Computed values

Formula, Space group, Case, Method, Result
EuAl₇Ge₃ (europium aluminum germanide), R-3c, -, PBE+U, net magnetic moment 0.7 μB per atom
Ga₆P₅As, P-4m2, "+1% strain along [100], no Poisson relaxation", GGA-PBEsol, "hole mass (harmonic mean over directions) 0.189 m_e; energy relative to the unstrained cell 0.885 meV/atom; uniaxial stress, positive in tension 1.559 GPa"